formula, symmetry, theory, result
antimony pentafluoride (SbF5), C2/c, r²SCAN+rVV10, density 4.49 g/cm³; energy above competing phases -284 meV/atom; cohesive energy 3.64 eV/atom
NiPt3, R-3m, r2SCAN meta-GGA, density 18.54 g/cm³; energy above competing phases 3 meV/atom; cohesive energy 5.52 eV/atom; states at Fermi level 0.77 per eV per atom